formula; space group; functional; result
Sr7CaAs4; C2/m; HSE06; "highest zone-centre vibration of the computed cell 216.0 cm⁻¹; energy of mixing from Sr2As and Ca2As in the I4/mmm structure -11.45 meV/atom"
VGeS4; I41md; PBEsol; calculated band gap 0.00 eV